Crystal, Case, Functional, Remark, "Mean adsorption energy per F atom (F taken from gaseous HF minus ½ H2, negative if exothermic) [eV]"
a layer of atomic F on the Si-terminated hexagonal MoSi2(10-11) surface, 5.6 F atoms/nm², RPBE on rescaled rev-vdW-DF2 geometries, the same calculation in rev-vdW-DF2 missed its lab check on pure metals, -1.02
layer of F adatoms on Sc-terminated ScSi(010), "axes c < a < b, 10.3 F atoms/nm²", rev-vdW-DF2, this method missed its lab check on pure metals, -2.05